TiAl (P4/mmm, No. 123), L1₀, (111)[112̄] shear, other stresses relaxed / DFT-r2SCAN (remark: run without spin, though a magnetic state lies lower at the highest stress) / effective elastic constant of the slowest sound wave at shear strain γ = 10.5%: 26.8 GPa